According to r²SCAN, Tm3Cu4Si4 (Immm) has an incompressibility of 121 GPa.